crystal, symmetry, functional, result
Pt2 Sn7 Sr3, Cmmm, r²SCAN, interband contribution to ε_2 at 3 eV 14; interband contribution to ε_2 at 5 eV 5.8
Y8SiSe3S4, R-3m, r²SCAN, interband contribution to ε_2 at 3 eV 4.2; interband contribution to ε_2 at 5 eV 5.2
Ni2 Sc1 Y1, Amm2, r²SCAN, interband contribution to ε_2 at 3 eV 12; interband contribution to ε_2 at 5 eV 7.2
Ti2RhAu, P4/mmm, r²SCAN, interband contribution to ε_2 at 3 eV 15; interband contribution to ε_2 at 5 eV 9.0
Bi2 Ca1 Ga1, P4/mmm, r²SCAN+rVV10, interband contribution to ε_2 at 3 eV 7.5; interband contribution to ε_2 at 5 eV 5.7
TiTa5Mn4, P4/mmm, r²SCAN, interband contribution to ε_2 at 0.5 eV 40; interband contribution to ε_2 at 0.75 eV 33; interband contribution to ε_2 at 1 eV 23; interband contribution to ε_2 at 1.25 eV 30; interband contribution to ε_2 at 1.5 eV 29; interband contribution to ε_2 at 2 eV 31
Au2 Cu3 Y1, P6/mmm, r²SCAN, interband contribution to ε_2 at 3 eV 8.2; interband contribution to ε_2 at 5 eV 5.4
Ag3 Au1 Pt3, P63/m, r²SCAN, interband contribution to ε_2 at 3 eV 11; interband contribution to ε_2 at 5 eV 5.0
Er1 Pd1 Tl1, P-62m, r²SCAN, interband contribution to ε_2 at 0.5 eV 30; interband contribution to ε_2 at 0.75 eV 30; interband contribution to ε_2 at 1 eV 38; interband contribution to ε_2 at 1.25 eV 26; interband contribution to ε_2 at 1.5 eV 25; interband contribution to ε_2 at 2 eV 20
Co3 Ir1, Pmm2, r²SCAN, interband contribution to ε_2 at 3 eV 18; interband contribution to ε_2 at 5 eV 6.5
tin(II) sulfide, Amm2, r²SCAN+rVV10, interband contribution to ε_2 at 0.5 eV 0.12; interband contribution to ε_2 at 0.75 eV 1.5; interband contribution to ε_2 at 1 eV 1.9; interband contribution to ε_2 at 1.25 eV 2.4; interband contribution to ε_2 at 1.5 eV 3.3; interband contribution to ε_2 at 2 eV 13
Fe2 P2 Zr1, I4/mmm, r²SCAN, interband contribution to ε_2 at 0.5 eV 39; interband contribution to ε_2 at 0.75 eV 42; interband contribution to ε_2 at 1 eV 33; interband contribution to ε_2 at 1.25 eV 25; interband contribution to ε_2 at 1.5 eV 19; interband contribution to ε_2 at 2 eV 14